[r2SCAN] W2Co2CuAl3 (Pmmm), at 12 GPa: atomic volume = 12.5 Å3/atom
[PBEsol] GaAlNSb (Pmm2): atomic volume = 18.2 Å3/atom
[r2SCAN] Co3Cr (R-3m, rhombohedral): magnetization M = 1.27 μ_B/atom
[vdW-DF2] CaLa2S4 (I-42d), -2% biaxial strain in the (001) plane: electron band mass = 0.56 m_0